Computed values

gaseous SO2Cl, name: chlorodioxosulfur / B2GP-PLYP-D3(BJ)//ωB97X-D3(BJ) (remark: not checked against measurements) / vertical IE: 10.97 eV / adiabatic ionization potential: 9.90 eV / vertical electron affinity: 3.12 eV / VDE of the anion: 4.64 eV
reaction Al(CH3CH(CH2)CH3)2(dmap)* → Al(CH3CH(CH2)CH3)2* + dmap* on Al-terminated θ-CuAl2(001), dmap: 1-dimethylamino-2-propoxide / RPBE//rev-vdW-DF2 (remark: this method puts whole depositions too far uphill) / reaction energy for separately adsorbed reactants and products: -0.22 eV
polar orthorhombic (Pca21) ZrO2 with La on 3.12% of the cation sites, Y on 3.12% of the cation sites and compensating vacancies on 1.56% of the O sites, stress-free, one quasi-random Zr30LaYO63 cell, uniform polarization reversal with the polar and spacer layers swapping roles / HSE06 on r²SCAN+rVV10 geometries / computed Eg (at the transition state): 5.08 eV
free-standing wz-AlN(0001) (bulk space group P6_3mc, thickness of 2 cation layers), 2×2 cell (33 Å²), adsorbed ion pairs at 3 per cell, F⁻ on the positive face, H⁺ on the negative face / r²SCAN+rVV10 (remark: not checked against measurements) / diagonal component of the surface stress tensor along the 6.20 Å cell edge (tension positive): 1.50 N/m / surface stress component perpendicular to the 6.20 Å axis (positive in tension): -0.26 N/m / magnitude of the surface shear stress along the 6.20 Å cell edge: 0.03 N/m